Calculated properties

calcite-type GaBO3 (R-3c), Si substituting for B, 1 in 8 by DFT-PBE (remark: doubtful: it includes the strain energy of another functional's geometry) → substitution energy E_sub 2.6 eV